Computed values

Crystal  Space group  Method  Result
Mg(IO$_{3}$)$_{2}$ (magnesium iodate)  P2$_{1}$  r²SCAN  elastic constant (C11) 101 GPa; elastic constant (C12) 19.5 GPa; elastic constant (C13) 23.0 GPa; elastic constant (C22) 26.9 GPa; elastic constant (C23) 29.0 GPa; elastic constant (C33) 102 GPa
Gd3NbO7  C2221  GGA-PBEsol  elastic constant (C44) 95.6 GPa; elastic constant (C55) 83.1 GPa; elastic constant (C66) 66.6 GPa
K6MnS4  P63mc  r2SCAN+rVV10 and HSE06  elastic constant (C11) 45.9 GPa; elastic constant (C12) 19.9 GPa; elastic constant (C13) 18.0 GPa; elastic constant (C33) 34.1 GPa; elastic constant (C44) 13.5 GPa
Sr2FeGaO5  Cmc21  r2SCAN+U and HSE06  elastic constant (C11) 234 GPa; elastic constant (C12) 75.0 GPa; elastic constant (C13) 55.1 GPa; elastic constant (C22) 128 GPa; elastic constant (C23) 88.8 GPa; elastic constant (C33) 135 GPa
LiMoP$_{2}$O$_{7}$  P2$_{1}$  r2SCAN+U and HSE06  elastic constant (C11) 114 GPa; elastic constant (C12) 50.8 GPa; elastic constant (C13) 53.5 GPa; elastic constant (C22) 120 GPa; elastic constant (C23) 59.6 GPa; elastic constant (C33) 120 GPa
BaYGe4N7  P63mc  r²SCAN  elastic constant (C11) 280 GPa; elastic constant (C12) 98.2 GPa; elastic constant (C13) 90.3 GPa; elastic constant (C33) 299 GPa; elastic constant (C44) 88.9 GPa
calcium tantalum nitride Ca$_{2}$TaN$_{3}$  Cmc2$_{1}$  r²SCAN  elastic constant (C44) 79.0 GPa; elastic constant (C55) 70.0 GPa; elastic constant (C66) 22.5 GPa
barium magnesium bismuth antimonide Ba$_{2}$MgBiSb  Cmc2$_{1}$  r2SCAN+rVV10 and r2SCAN  elastic constant (C11) 65.3 GPa; elastic constant (C12) 21.4 GPa; elastic constant (C13) 22.7 GPa; elastic constant (C22) 49.8 GPa; elastic constant (C23) 22.6 GPa; elastic constant (C33) 36.2 GPa
Na$_{5}$Ho$_{4}$Si$_{4}$O$_{16}$F  I$\bar{4}$  r²SCAN  elastic constant (C16) -7.8 GPa
platinum tin selenide PtSnSe  Pca2$_{1}$  r²SCAN  elastic constant (C11) 220 GPa; elastic constant (C12) 67.1 GPa; elastic constant (C13) 64.8 GPa; elastic constant (C22) 222 GPa; elastic constant (C23) 62.3 GPa; elastic constant (C33) 223 GPa
cadmium zinc oxide CdZn$_{2}$O$_{3}$  Cc  r²SCAN  elastic constant (C11) 191 GPa; elastic constant (C12) 117 GPa; elastic constant (C13) 97.0 GPa; elastic constant (C22) 193 GPa; elastic constant (C23) 102 GPa; elastic constant (C33) 191 GPa
magnesium cobalt fluoride Mg$_{2}$CoF$_{6}$  R3  r2SCAN+U and HSE06  elastic constant (C15) 1.5 GPa
titanium iron platinum antimonide Ti$_{2}$FePtSb$_{2}$  I$\bar{4}$2d  r²SCAN  elastic constant (C11) 249 GPa; elastic constant (C12) 113 GPa; elastic constant (C13) 105 GPa; elastic constant (C33) 250 GPa; elastic constant (C44) 70.0 GPa; elastic constant (C66) 61.1 GPa
Sr$_{3}$Ta$_{6}$Si$_{4}$O$_{26}$  P$\bar{6}$2m  r²SCAN  elastic constant (C11) 239 GPa; elastic constant (C12) 78.7 GPa; elastic constant (C13) 5.8 GPa; elastic constant (C33) 211 GPa; elastic constant (C44) 59.6 GPa
yttrium copper sulfide YCuS$_{2}$  P2$_{1}$2$_{1}$2$_{1}$  r²SCAN  elastic constant (C11) 112 GPa; elastic constant (C12) 61.1 GPa; elastic constant (C13) 67.1 GPa; elastic constant (C22) 113 GPa; elastic constant (C23) 55.2 GPa; elastic constant (C33) 128 GPa
BiSiF$_{7}$  P2$_{1}$  r²SCAN  elastic constant (C11) 69.6 GPa; elastic constant (C12) 35.9 GPa; elastic constant (C13) 42.5 GPa; elastic constant (C22) 59.8 GPa; elastic constant (C23) 19.6 GPa; elastic constant (C33) 141 GPa